Calculated properties

| crystal | symmetry | system | functional | formation energy [eV] |
|---|---|---|---|---|
| Ti₄AlSnC₂ | #187 | Ti_Sn⁰ defect, 32-atom cell, chemical potentials of the pure elements | r²SCAN | 1.00 |